Simulation summary

| Formula | System | Functional | Remark | BE(Ru 3d5/2) relative to the Fermi edge with single-line experimental calibration [eV] | Ru 3d5/2 CLS relative to the substrate component [eV] |
|---|---|---|---|---|---|
| clean Ru(0001) | surface Ru atom (bonded to 9 Ru, and to Hf of the adsorbate; level with the adsorbate-free surface's top heavy atom) beside intact adsorbed HfCl4, at a coverage of 0.99/nm² | RPBE ΔSCF on r2SCAN+rVV10 geometries | its lab check passed, but had no case like this | 279.53 | -0.46 |